When a surface Al atom (bonded to 5 O, and to S of the adsorbate; level with the adsorbate-free surface's top heavy atom) beside reacted H2S (split into SH (on Al) and H (on O)) on bare α-Al2O3(1-102) (coverage 0.82 per nm²) is calculated with r2SCAN on r2SCAN+rVV10 geometries (remark: other products may be lower), the ground-state Bader charge of Al is 2.48 e and the atoms-in-molecules (AIM) charge on Al with the core vacancy present and its charge counted is 2.75 e.
We ran DFT (PBEsol) on AuAl2 (Fm-3m) (fluorite-type structure, in shear on (001) along [110], other stresses relaxed) (remark: the same calculation in r2SCAN missed its lab check; in r2SCAN an instability sets in before the peak) and found that its τ_ideal (true shear stress, first peak) is 10.3 GPa.
When an O atom (bonded to 4 Hf at 2.03 to 2.46 Å; 3.2 Å from the defect's centre; 4.5 Å into the amorphous HfO2 from the electrode's outer plane) at Cl on O's site (1.9 Å into the amorphous HfO2 from the electrode's outer plane) in a stack of Ti3AlC(001)/amorphous HfO2/Ti3AlC(001) is calculated with PBEsol ΔSCF on r2SCAN geometries (remark: atoms' shifts narrowly missed their lab check; one small model of the interface; the stack's own moments are left out; the oxide's binding energies are probably too high), the O 1s BE (vs. EF, calibrated to one measured line) is 531.29 eV.
We ran harmonic transition-state theory on optB88-vdW//rev-vdW-DF2 on CH3CH2OH* → CH3CH2O* + H* on Mo(110) precovered with 2.7 CH2CHCH2/nm² (1.12 nm² cell) (remark: the same calculation in rev-vdW-DF2 missed its lab check on clean surfaces' barriers) and found that its log10 kf(200 °C) in s⁻¹ is 11.9, its log10 kf(300 °C) in s⁻¹ is 12.1, its log10 kf(400 °C) in s⁻¹ is 12.2 and its lg(k_rev/s⁻¹) at 300 °C, site-normalised, unit coverages is -2.1.